First-principles data

| Formula | System | Method | Remark | Result |
|---|---|---|---|---|
| (0001) surface of β-Si3N4 covered with NH2 (6.0 nm⁻²) and NH (6.0 nm⁻²) | reaction N-H* + B(OEt)3 → N-B(OEt)2* + EtOH (first ligand exchange), 1.50 nm² supercell | r2SCAN+rVV10 | - | top of the slab's occupied states referenced to vacuum before the step -4.24 eV; energy of the slab's lowest unoccupied state relative to the vacuum level before reaction -0.54 eV; μz(TS) − μz(initial surface) per cell with z pointing out of the surface -0.18 e Å |
| (OH + H)/Si0.5Ge0.5(100) (one Si–OH and one Ge–H per dimer, alternate sides of the row) | etch step (*Ge)2(*GeH)Si(OH) + HCl(g) → (*Ge)2SiCl(OH) + *GeH2 (HCl breaking the Si-Ge dimer bond), at the Si atom initially bonded to one O (1.66 Å) and three Ge (2.39, 2.39, 2.46 Å), 2.46 Å bond cleaved, 1.22 nm² surface cell | r2SCAN+rVV10 | its k-points omit Γ, so the gap may be too wide; one random arrangement of the alloy | highest occupied orbital energy of the initial slab on the absolute vacuum scale -4.72 eV; slab LUMO energy vs. vacuum before the reaction step -3.24 eV; position of the slab's highest occupied electronic level after the step and loss of any gaseous product (vacuum level set to zero) -4.81 eV; E_LUMO of the reacted slab (E_vac = 0, any gas product removed) -3.29 eV |
| bare AlN(10-10) | etch step CF4(g) → CF2 (on 1 N) + 2 F (each on 1 Al), with the surface's Al-N formed, and Al-N parted (CF4 breaking its C-F bond), 0.93 nm² cell | r2SCAN+rVV10 | crowded by its periodic images | highest occupied orbital energy of the initial slab on the absolute vacuum scale -5.85 eV; slab LUMO energy vs. vacuum before the reaction step -2.73 eV; change in the slab's outward dipole per simulation cell on going from the unreacted surface to the saddle point 0.12 e Å |
| (001) surface of monoclinic HfO2, hydroxylated with 7.6 bridging OH per nm² | reaction O-H* + SiH(NMe2)3 → O-SiH(NMe2)2* + HNMe2 (first ligand exchange), 1.06 nm² supercell | r2SCAN+rVV10 | - | top of the slab's occupied states referenced to vacuum before the step -7.11 eV; energy of the slab's lowest unoccupied state relative to the vacuum level before reaction -2.31 eV; μz(TS) − μz(initial surface) per cell with z pointing out of the surface 0.35 e Å |
| H-terminated Ge(111) (one H per surface Ge atom) | etch step (*Ge)GeCl3 + Cl2(g) → *GeCl + GeCl4(g) (Cl2 breaking the last Ge-Ge back bond; once the site has reacted with 2 HCl), 1.25 nm² surface cell | r2SCAN+rVV10 | its k-points omit Γ, so the gap may be too wide | highest occupied orbital energy of the initial slab on the absolute vacuum scale -5.42 eV; slab LUMO energy vs. vacuum before the reaction step -4.38 eV |
| α-cristobalite SiO2 cut along the (101) plane and hydroxylated to 4.9 Q³ Si–OH groups per nm² | etch step (*O)3SiF + HF(g) → (*O)2SiF2 + *OH (HF breaking the Si-O back bond; biaxially strained by +4%), 1.76 nm² surface cell | r2SCAN+rVV10 | - | highest occupied orbital energy of the initial slab on the absolute vacuum scale -7.96 eV; slab LUMO energy vs. vacuum before the reaction step -1.48 eV; change in the slab's outward dipole per simulation cell on going from the unreacted surface to the saddle point -0.13 e Å |
| otherwise pristine AlAs(110) surface | reaction AsH3(g) + Cl* → AsH2* + HCl(g) (exchange with a surface group; the molecule's H atom bonds to the surface group's Cl atom, and the rest of the molecule stays on the surface) at a surface Al atom, one As neighbour carrying H, 1.36 nm² slab cell | r2SCAN+rVV10 | its k-points omit Γ, so the gap may be too wide | top of the slab's occupied states referenced to vacuum before the step -5.97 eV; energy of the slab's lowest unoccupied state relative to the vacuum level before reaction -4.06 eV; ε_HOMO of the product slab relative to the vacuum level after removal of any volatile product -5.71 eV; post-reaction slab LUMO (vs. vacuum, any volatile product removed) -4.02 eV |
| Al2O3 (amorphous, clean surface) | etch step *AlCl2 + HCl(g) → *AlCl2-Cl + H (on 1 O) (HCl splitting its H-Cl bond; once the site has reacted with 2 HCl), at a site with one Al that starts bonded to O at 1.84, O at 1.87, O at 1.90, Cl at 2.12 and Cl at 2.39 Å, 1.11 nm² cell | r2SCAN+rVV10 | one patch of a glass that a learned potential made | highest occupied orbital energy of the initial slab on the absolute vacuum scale -7.62 eV; slab LUMO energy vs. vacuum before the reaction step -3.87 eV; change in the slab's outward dipole per simulation cell on going from the unreacted surface to the saddle point -0.18 e Å |
| bixbyite In2O3(111) fluorinated to 10.1 F nm⁻² | etch step *InF3 + *O + HF(g) + HF(g) → *InF3-F + *O-H + HF(g) (HF splitting its H-F bond over InF3 and O, with a second HF as the proton's relay), at a site with one In that starts bonded to O at 2.09, O at 2.17, O at 2.29, F at 2.11, F at 2.16 and F at 2.24 Å, 1.78 nm² cell | r2SCAN+rVV10 | a surface atom is also pulled from its site; one edge is a state of the slab's back; the surface has many forms, and lower ones may exist | position of the slab's highest occupied electronic level after the step and loss of any gaseous product (vacuum level set to zero) -7.59 eV; E_LUMO of the reacted slab (E_vac = 0, any gas product removed) -6.04 eV |
| H-covered GaP(001)-2×2 | reaction GaCl3(g) + H* → GaCl2* + HCl(g) (exchange with a surface group; the molecule's Cl atom bonds to the surface group's H atom, and the rest of the molecule stays on the surface) at a surface P atom, one H on each dimer, 1.18 nm² cell | r2SCAN+rVV10 | its k-points omit Γ, so the gap may be too wide | top of the slab's occupied states referenced to vacuum before the step -5.05 eV; energy of the slab's lowest unoccupied state relative to the vacuum level before reaction -3.17 eV; ε_HOMO of the product slab relative to the vacuum level after removal of any volatile product -5.45 eV; post-reaction slab LUMO (vs. vacuum, any volatile product removed) -3.60 eV |
| Cl-terminated Si(100)-(2×1) (one Cl per dimer atom) | etch step (*Si)SiCl3 + H2O(g) → *SiH + SiCl3(OH)(g) (H2O breaking the last Si-Si back bond; once the site has reacted with 2 Cl2), 1.18 nm² surface cell | r2SCAN+rVV10 | includes the strain of a crowded layer; its k-points omit Γ, so the gap may be too wide | highest occupied orbital energy of the initial slab on the absolute vacuum scale -6.32 eV; slab LUMO energy vs. vacuum before the reaction step -4.66 eV |
| hydroxylated monoclinic ZrO2(-111), with 4.5 bridging OH per nm² | reaction O-H* + Zr(NEt2)4 → O-Zr(NEt2)3* + HNEt2 (first ligand exchange), 1.33 nm² cell | r2SCAN+rVV10 | - | top of the slab's occupied states referenced to vacuum before the step -6.53 eV; energy of the slab's lowest unoccupied state relative to the vacuum level before reaction -2.10 eV; μz(TS) − μz(initial surface) per cell with z pointing out of the surface 0.19 e Å |
| β-Ga2O3(010) surface without terminating groups | etch step *GaF + HF(g) → *GaF-F + H (on 1 O), where F is shared with Ga (HF splitting its H-F bond; once the site has reacted with 1 HF), 1.37 nm² surface cell | r2SCAN+rVV10 | the surface is metastable, as it has a lower form | highest occupied orbital energy of the initial slab on the absolute vacuum scale -6.53 eV; slab LUMO energy vs. vacuum before the reaction step -4.67 eV |